Mo(100) + 7.6 H/nm² (adsorbed on the bare surface), 0.79 nm² cell by r2SCAN+rVV10 (remark: from a provisional projection; r2SCAN+rVV10's magnetism here may be an artefact) -> average ICOHP of the H-Mo bonds for added H coordinated to 2 Mo -2.20 eV, ICOBI-derived mean bond order of H–Mo bonds formed by added H having 2 Mo in the first coordination shell 0.35